Task: estimate the LDA result for Si:Hf₀.₅Zr₀.₅O₂ in the antipolar Pbca phase, 6.25 cation% Si (film constrained in plane to the (111) net of the polar phase, biaxially strained by +1%, own lowest-energy orientation, alloy modeled by one Hf₁₅Zr₁₅Si₂O₆₄ SQS) (remark: not checked against measurements).
Answer: smallest of the three pseudocubic lattice parameters 4.989 Å, intermediate pseudocubic lattice parameter 5.021 Å and pseudocubic long-axis length 5.193 Å

Q: What does r2SCAN+rVV10 give for the polar Pca2₁ phase of ZrO₂ with 6.25 cat.% Sc and compensating vacancies on 1.56% of O sites (film constrained in plane to the (001) net of the polar phase, biaxially strained by -2%, own lowest-energy orientation, alloy modeled by one Zr₃₀Sc₂O₆₃ SQS) (remark: not checked against measurements)?
A: The smallest of the three pseudocubic lattice parameters is 4.959 Å, the intermediate pseudocubic lattice parameter is 5.155 Å and the pseudocubic long-axis length is 5.285 Å.

Q: What does HSE give for Ca-doped m-Hf₀.₅Zr₀.₅O₂ (P21/c), 3.12 cat% Ca, with 1.56% compensating O vacancies (fully relaxed Zr₁₆Hf₁₅CaO₆₃ supercell, one special quasi-random structure) (remark: not checked against measurements)?
A: The smallest of the three pseudocubic lattice parameters is 5.149 Å, the intermediate pseudocubic lattice parameter is 5.191 Å and the pseudocubic long-axis length is 5.321 Å.